Crystal; Symmetry; System; Method; Magnetic moment [μ_B/atom]
Fe6TeSe5; R3; 8 GPa; DFT-LDA; 0.00